1. SnZnS<sub>2</sub> [P-6m2, #187]: PW91 conduction-band effective mass 0.76 m₀
2. PbMg<sub>2</sub>SSe<sub>2</sub> [P-3m1, #164]: revPBE conduction-band effective mass 0.34 m₀